Q: What does GGA-PBEsol give for a sheet of STaTe3W?
A: The ⟨dNN⟩ is 2.559 Å, the distance between the outermost atomic planes is 3.770 Å, the unit-cell edge length a is 3.495 Å, the cell length b is 6.020 Å and the mean Ta-site bond distance (CN = 6) is 2.668 Å.

Q: What does r²SCAN give for HfTi3Si4 in Pm (-2% biaxial strain in the (001) plane)?
A: The unit-cell edge length a is 4.958 Å, the cell length b is 3.593 Å, the lattice constant c is 6.732 Å, the theoretical density is 6.015 g/cm^3, the ⟨dNN⟩ is 2.469 Å and the d_min(Ti–first shell) is 2.536 Å.